Compound  Case  Functional  Remark  Einstein frequency along the stiffest axis (all other atoms fixed) [cm⁻¹]  Einstein wavenumber along the intermediate principal axis (all other atoms fixed) [cm⁻¹]  Lowest vibrational wavenumber from the single-atom partial Hessian (all other atoms frozen) [cm⁻¹]
4H-carborundum  V(Si)-C(Si) complex, 4H polytype, charge -2, Cs symmetry, atom: the defect's C, with 4 C as neighbours  r²SCAN  the ground state's spin is unsure; further local modes may be missing  759  677  609